Relaxed structures from a DFT study of these cases:
- cleavage on the (10-10) plane of TiB2 (P6/mmm); AlB2-type structure
- the (10-10) surface of TiB2 (P6/mmm); AlB2-type structure

They can include metastable forms, forms that only their symmetry keeps from distorting, and reference structures, such as a clean host or a free molecule. Many lattices were held, and may come from another functional. Learned potentials proposed many of the starting structures, and made any amorphous part.

A slab (12 B and 6 Ti atoms), relaxed in r2SCAN with the first 4 atoms held:
18
Lattice="3.0246 0 0 0 3.2229 0 0 0 27.3" pbc="T T F"
Ti 1.512 0 12.362
B 0 1.611 13.235
B 1.512 1.611 14.108
Ti 0 0 14.981
B 0 1.611 6.313
Ti 1.512 0 7.034
B 0 1.611 7.993
B 1.512 1.611 8.861
Ti 0 0 9.743
B 1.512 1.611 10.611
B 0 1.611 11.487
B 1.512 1.611 15.856
B 0 1.611 16.732
Ti 1.512 0 17.6
B 0 1.611 18.482
B 1.512 1.611 19.35
Ti 0 0 20.309
B 1.512 1.611 21.03

A slab (12 B and 6 Ti atoms), relaxed in r2SCAN with the first 4 atoms held:
18
Lattice="3.0246 0 0 0 3.2229 0 0 0 27.3" pbc="T T F"
B 3.024 1.612 12.362
B 1.512 1.612 13.235
Ti 3.024 0 14.108
B 1.512 1.612 14.981
Ti 1.512 0 6.367
B 3.024 1.612 7.086
B 1.512 1.612 7.983
Ti 3.024 0 8.862
B 1.512 1.612 9.749
B 3.024 1.612 10.617
Ti 1.512 0 11.483
B 3.024 1.612 15.853
Ti 1.512 0 16.717
B 3.024 1.612 17.602
B 1.512 1.612 18.485
Ti 3.024 0 19.303
B 1.512 1.612 20.288
B 3.024 1.612 20.835

A slab (24 B and 12 Ti atoms), relaxed in r2SCAN with the first 8 atoms held:
36
Lattice="3.0246 0 0 0 6.4457 0 0 0 27.3" pbc="T T F"
B 0 1.611 12.362
B 0 4.834 12.362
B 1.512 1.611 13.235
B 1.512 4.834 13.235
Ti 0 0 14.108
Ti 0 3.223 14.108
B 1.512 1.611 14.981
B 1.512 4.834 14.981
Ti 1.512 0 6.368
Ti 1.512 3.223 6.368
B 0 1.611 7.085
B 0 4.834 7.085
B 1.512 1.611 7.982
B 1.512 4.834 7.982
Ti 0 0 8.861
Ti 0 3.223 8.861
B 1.512 1.611 9.749
B 1.512 4.834 9.749
B 0 1.611 10.618
B 0 4.834 10.618
Ti 1.512 0 11.481
Ti 1.512 3.223 11.481
B 0 1.611 15.854
B 0 4.834 15.854
Ti 1.512 0 16.717
Ti 1.512 3.223 16.717
B 0 1.611 17.602
B 0 4.834 17.602
B 1.512 1.611 18.485
B 1.512 4.834 18.485
Ti 0 0 19.303
Ti 0 3.223 19.303
B 1.512 1.611 20.287
B 1.512 4.834 20.287
B 0 1.611 20.835
B 0 4.834 20.835

A slab (24 B and 12 Ti atoms), relaxed in r2SCAN with the first 10 atoms held:
36
Lattice="3.0246 0 0 0 6.4457 0 0 0 28.2" pbc="T T F"
B 0 1.612 12.362
B 0 4.835 12.362
B 1.513 1.612 13.235
B 1.513 4.835 13.235
Ti 0 0 14.108
Ti 0 3.223 14.108
B 1.513 1.612 14.981
B 1.513 4.835 14.981
B 0 1.612 15.854
B 0 4.835 15.854
Ti 1.513 0 6.378
B 0 1.469 7.14
B 0 4.977 7.14
B 1.513 1.621 7.936
B 1.513 4.825 7.936
Ti 0 3.223 8.835
Ti 0 0 8.94
B 1.513 1.628 9.729
B 1.513 4.819 9.729
B 0 1.625 10.604
B 0 4.822 10.604
Ti 1.513 0 11.497
Ti 1.513 3.223 11.481
Ti 1.513 0 16.734
Ti 1.513 3.223 16.719
B 0 1.599 17.612
B 0 4.848 17.612
B 1.513 1.596 18.486
B 1.513 4.85 18.486
Ti 0 3.223 19.276
Ti 0 0 19.381
B 1.513 1.602 20.28
B 1.513 4.844 20.28
B 0 1.755 21.076
B 0 4.692 21.076
Ti 1.513 3.223 21.838

A slab (24 B and 12 Ti atoms), relaxed in r2SCAN with the first 8 atoms held:
36
Lattice="3.0246 0 0 0 6.4457 0 0 0 29.1" pbc="T T F"
Ti 0.001 3.222 13.236
Ti 0.001 6.445 13.236
B 1.513 1.61 14.109
B 1.513 4.833 14.109
B 0.001 1.61 14.982
B 0.001 4.833 14.982
Ti 1.513 3.222 15.855
Ti 1.513 6.445 15.855
B 0.001 4.833 6.529
B 1.513 4.833 7.053
Ti 0.001 3.234 8.062
Ti 0.001 6.432 8.062
B 1.513 1.61 8.85
B 1.513 4.833 8.865
B 0.001 1.61 9.719
B 0.001 4.833 9.743
Ti 1.513 0.007 10.621
Ti 1.513 3.213 10.621
B 0.001 1.61 11.491
B 0.001 4.833 11.493
B 1.513 1.61 12.362
B 1.513 4.833 12.363
B 0.001 1.61 16.727
B 0.001 4.833 16.728
B 1.513 1.61 17.597
B 1.513 4.833 17.6
Ti 0.001 3.23 18.469
Ti 0.001 6.436 18.469
B 1.513 1.61 19.348
B 1.513 4.833 19.371
B 0.001 1.61 20.226
B 0.001 4.833 20.241
Ti 1.513 0.011 21.029
Ti 1.513 3.209 21.029
B 0.001 1.61 22.037
B 1.513 1.61 22.561
